Calculated properties

RPBE//rev-vdW-DF2 run on decomposition of surface-bound SiHCl to surface-bound SiH and chlorine adatom on Mo(110) (remark: the barrier may be far too high, as the path may not begin at the reactant's lowest pose) finished: activation energy from the adsorbed reactant = 0.64 eV
RPBE//rev-vdW-DF2 run on surface reaction CoH(PF2)_ads → Co(PF2)_ads + H_ads on CoAl(110), Al/Co termination finished: activation energy from the adsorbed reactant = 0.11 eV